First-principles data

| Formula | Space group | Case | Theory | Result |
|---|---|---|---|---|
| CaCdO<sub>2</sub> | #123 | - | HSE06 with spin-orbit coupling where it matters, averaged at 300 K, over all directions | mean hole mass in HSE06 0.83 mₑ |
| Cu<sub>2</sub>GaBS<sub>4</sub> | #82 | temperature: 600, bands: hse06, carriers: holes, doping: 19 | perturbation theory (r2SCAN) | electronic permittivity, as AMSET was given it 7.5 |
| NaAuGe | Imm2 | - | r²SCAN | bulk modulus 61 GPa |
| Ca<sub>2</sub>InTaO<sub>6</sub>(11-1) slab | #14 | - | r²SCAN | surface energy 1.37 J/m² |
| TaRu6Al5 | Cmmm | - | r²SCAN | volume 13.7 Å³ per atom |
| clinokurchatovite (CaMgB<sub>2</sub>O<sub>5</sub>) | - | - | HSE | calculated least direct gap 7.30 eV; density 2.99 g/cm³; energy above competing phases -1 meV/atom |
| GdPb(101) slab | #123 | - | r²SCAN | work function 3.61 eV |
| Nb2Pd3Se8 | Pbam | - | r2SCAN+rVV10 | shear modulus 20 GPa; Young's modulus 51 GPa |